First-principles data

Crystal & System & Theory & Remark & Transition level above valence band of Si0.5Ge0.5 (-1/-2) [eV] \\
\hline
V_Ge near the SiO2/Si0.5Ge0.5(001) interface with Si0.5Ge0.5 coherently strained to Si & 3.3 Å into Si0.5Ge0.5 from interface 2, local environment 2 Ge + 2 Si & TASK & one site in one model; one charge is only metastable; a nearby site is lower; a lower state of another sort isn't counted; includes a wider rearrangement of the stack; its rebonding leaves an atom further out short of a bond; not converged with the cell's size; the same calculation in HSE06 missed its lab check & 1.30 \\